CdSb2O6 (P-31m) by G0W0 from r²SCAN, before the exciton → calculated G₀W₀ quasiparticle gap (excitonic effects neglected) 4.10 eV
Cs3Er2Sb3 (No. 63) by G0W0 from r²SCAN, before the exciton (remark: 4f levels left out) → calculated G₀W₀ quasiparticle gap (excitonic effects neglected) 1.51 eV
KSi2O4(OH) (No. 19) by G0W0 from r²SCAN, before the exciton → calculated G₀W₀ quasiparticle gap (excitonic effects neglected) 8.80 eV
orthorhombic CaTiO3 by G0W0 from r²SCAN, before the exciton → calculated G₀W₀ quasiparticle gap (excitonic effects neglected) 4.24 eV
cubic KTaO3 by G0W0 from r²SCAN, before the exciton → calculated G₀W₀ quasiparticle gap (excitonic effects neglected) 3.90 eV
K4Se3 (No. 166) by G0W0 from r²SCAN, before the exciton → calculated G₀W₀ quasiparticle gap (excitonic effects neglected) 3.17 eV
NaLiS (No. 129) by G0W0 from r²SCAN, before the exciton → calculated G₀W₀ quasiparticle gap (excitonic effects neglected) 5.42 eV
CsNa2TaS4 (I-42m) by G0W0 from r²SCAN, before the exciton → calculated G₀W₀ quasiparticle gap (excitonic effects neglected) 4.57 eV
K3TaS4 (I-43m) by G0W0 from r²SCAN, before the exciton → calculated G₀W₀ quasiparticle gap (excitonic effects neglected) 4.43 eV
K2ZrGe2O7 (C2/c) by G0W0 from r²SCAN, before the exciton → calculated G₀W₀ quasiparticle gap (excitonic effects neglected) 6.87 eV
BeSiO3 (No. 72) by G0W0 from r²SCAN, before the exciton → calculated G₀W₀ quasiparticle gap (excitonic effects neglected) 9.29 eV
GaAl(PO4)2 (C2) by G0W0 from r²SCAN, before the exciton → calculated G₀W₀ quasiparticle gap (excitonic effects neglected) 8.94 eV